Computed values

DFT (PBEsol) predicts that polar orthorhombic (space group No. 29) HfO<sub>2</sub> co-substituted with La (3.12% of cation sites) and Al (3.12% of cation sites) plus compensating O-site vacancies (1.56% of O sites) (mechanically free, single SQS configuration Hf<sub>30</sub>LaAlO<sub>63</sub>, uniform polarization flip, spacer layers turn polar and polar layers turn into spacers) (remark: not checked against measurements; another path to the same state is lower) has a ferroelectric switching barrier of 79.4 meV per formula unit.
HSE06 on r2SCAN+rVV10 geometries gives polar orthorhombic (Pca21) ZrO<sub>2</sub> with Gd on 6.25% of the cation sites and compensating vacancies on 1.56% of the O sites ((001) film with ε<sub>xx</sub> = ε<sub>yy</sub> = +1% in the film plane, one Zr<sub>30</sub>Gd<sub>2</sub>O<sub>63</sub> SQS supercell, homogeneous reversal, former spacer layers carrying the polarization afterwards and former polar layers acting as spacers) (remark: not checked against measurements) a ferroelectric switching barrier of 21.6 meV per formula unit.
HSE06 on r2SCAN+rVV10 geometries gives polar o-Hf<sub>0.5</sub>Zr<sub>0.5</sub>O<sub>2</sub> with 6.25% of the cations replaced by Ce ((001) film with ε<sub>xx</sub> = ε<sub>yy</sub> = -2% in the film plane, one Hf<sub>15</sub>Zr<sub>15</sub>Ce<sub>2</sub>O<sub>64</sub> SQS supercell, homogeneous reversal, former spacer layers carrying the polarization afterwards and former polar layers acting as spacers) (remark: not checked against measurements) a ferroelectric switching barrier of 47.3 meV per formula unit.
DFT (r2SCAN) predicts that polar orthorhombic (Pca21) HfO<sub>2</sub> with La on 6.25% of the cation sites and compensating vacancies on 1.56% of the O sites (mechanically free, single SQS configuration Hf<sub>30</sub>La<sub>2</sub>O<sub>63</sub>, uniform polarization flip, spacer layers turn polar and polar layers turn into spacers) (remark: not checked against measurements; another path to the same state is lower) has a ferroelectric switching barrier of 59.6 meV per formula unit.
DFT (r2SCAN) predicts that polar orthorhombic (Pca21) HfO<sub>2</sub> with In on 18.8% of the cation sites and compensating vacancies on 4.69% of the O sites (cell relaxed to zero stress, single Hf<sub>26</sub>In<sub>6</sub>O<sub>61</sub> SQS, all units switched together through Pbcm, oxygen penetrating the cation planes) (remark: not checked against measurements) has a ferroelectric switching barrier of 190.4 meV per formula unit, an energy of the switched state relative to the initial state, with the dopant sites unchanged of -1.2 meV per formula unit and a P<sub>s</sub> = ΔP/2 along the c axis of 71.3 μC/cm².
DFT (PBEsol) predicts that polar orthorhombic (Pca21) ZrO<sub>2</sub> with Y on 6.25% of the cation sites and compensating vacancies on 1.56% of the O sites ((001) film, +1% biaxial strain, Zr<sub>30</sub>Y<sub>2</sub>O<sub>63</sub> SQS cell, homogeneous polarization switching via Pbcm with O crossing the cation planes) (remark: not checked against measurements) has a ferroelectric switching barrier of 140.5 meV per formula unit, an energy of the switched state relative to the initial state, with the dopant sites unchanged of 2.6 meV per formula unit and a P<sub>s</sub> = ΔP/2 along the c axis of 67.3 μC/cm².
r2SCAN+rVV10 predicts that wurtzite-structure AlN with 16.7% of its cation sites occupied by Sc (zero pressure, single Al<sub>40</sub>Sc<sub>8</sub>N<sub>48</sub> SQS realization, lowest switching path found with all atoms free to move independently, 48 f.u.) (remark: not checked against measurements) has a ferroelectric switching barrier of 76.8 meV per formula unit.
DFT-LDA gives wurtzite AlN with Lu on 8.33% of the cation sites ((0001) film at +1% biaxial strain, one quasi-random Al44Lu4N48 cell, uniform polarization reversal through the layered hexagonal structure) (remark: not checked against measurements) a ferroelectric switching barrier of 293.9 meV per formula unit, an energy of the switched state relative to the initial state, with the dopant sites unchanged of 0.2 meV per formula unit and a P<sub>s</sub> = ΔP/2 along the c axis of 123.6 μC/cm².